Computed values

r2SCAN ΔSCF run on low-density amorphous InGaZnO₄ (5.24 g/cm³), O atom (neighbours Zn at 1.81 Å (which has 3 O), Ga at 1.84 Å (4 O), In at 2.07 Å (4 O); 2.31 Å from the defect) at an O vacancy (charge +2; the missing O was bonded to 2 In and 2 Zn; nearest metals In at 2.4 Å, Zn at 2.4 Å, Zn at 2.5 Å, In at 2.7 Å and Ga at 3.4 Å) (remark: not checked against measurements; a learned potential made the glass; without the cell's charged background, about 0.2 eV higher per unit of positive charge) finished: ΔBE(O 1s) relative to the O mean in the defect-free film = 0.92 eV